First-principles data

RbKSnCl$_4$ (I4mm) / r²SCAN+rVV10 shifted to the HSE06 gap / long-wavelength refractive index 1.92 / high-frequency dielectric constant ε$_∞$ 3.70 / index of refraction at 589 nm 2.45 / birefringence in the long-wavelength limit 0.220 / birefringence at a wavelength of 589 nm 0.885 / threshold energy for direct absorption of 1 per micrometer 2.02 eV
C$_{18}$H$_9$Cl$_2$N$_3$O$_3$ (P$\bar{1}$) / r²SCAN with spin–orbit coupling / energy separation of the spin-split valence bands 0.00 meV / valence-band spin-splitting coefficient α 0.00 eV Å / conduction-band spin splitting 0.00 meV / spin-splitting parameter α of the conduction band 0.00 eV Å